1. La3FeC3 in Cmcm, (110) face, 13.4 Å thin film: DFT-r2SCAN (remark: doubtful) surface energy 1.53 J/m²
2. Ti3In in Pm-3m, (111) face, 9.5 Å thin film: r²SCAN+SOC surface energy 1.75 J/m²